Computed values

Task: estimate the r2SCAN+rVV10 result for the (110) intermetallic Ni5In3Sn2 surface (space group Cmcm) (7.9 Å thick film).
Answer: work function φ 4.4 eV

Task: estimate the r2SCAN+SOC result for the (11-20) Hf3ZrC2N2 surface (space group R3m) (4.8 Å thick film).
Answer: work function φ 3.3 eV

Task: estimate the DFT-r2SCAN result for the (100) facet of strontium palladium manganese germanide (SrPdMnGe2) (space group I-4m2) (4.3 Å thick film).
Answer: work function φ 3.4 eV

Task: estimate the DFT-HSE06 result for the (010) surface of Ba2AuCu (space group Amm2) (9.1 Å film).
Answer: work function φ 2.7 eV

Task: estimate the DFT-r2SCAN result for the (101) intermetallic TiNb4Mo5 surface (space group P4/mmm) (12.5 Å thick film).
Answer: work function φ 3.8 eV

Task: estimate the DFT-HSE06 result for the (100) intermetallic Pd5Sn surface (space group Cmmm) (8.0 Å thick film).
Answer: work function φ 4.8 eV

Task: estimate the AM05 result for the (11-20) intermetallic Ag3Al surface (space group P-6m2) (4.3 Å thick film).
Answer: work function φ 4.2 eV

Q: What does BEEF-vdW give for the (111) facet of copper silicide (Cu3Si) (space group Pm-3m) (10.4 Å thick film)?
A: The work function φ is 5.0 eV.

Q: What does DFT-PBEsol give for the (100) intermetallic LaTiIr2Ga surface (space group I-4m2) (8.1 Å thick film)?
A: The work function φ is 3.7 eV.

Q: What does r2SCAN+rVV10 give for the (10-10) intermetallic Ca2MgRh3 surface (space group P6_3/mmc) (4.7 Å thick film)?
A: The work function φ is 2.8 eV.

Task: estimate the DFT-r2SCAN result for the (10-10) Pd6Ge2S surface (space group P-62m) (6.0 Å thick film).
Answer: work function φ 4.8 eV

Q: What does DFT-r2SCAN give for the (110) surface of AuCu2Zn (space group Pmmm) (13.1 Å film)?
A: The work function φ is 4.9 eV.